r2SCAN+rVV10 predicts that a freestanding anatase (I41/amd) TiO2 (101) slab with 4 cation layers (biaxially strained by +2%, no adsorbates) (remark: not checked against measurements) has an average bond length of 2-fold coordinated surface O of 1.84 Å, an average net atomic charge (Bader) of surface oxygen with 2 cation neighbors of -1.03 e, an average bond length of 3-fold coordinated surface O of 1.99 Å and an average net atomic charge (Bader) of surface oxygen with 3 cation neighbors of -1.22 e.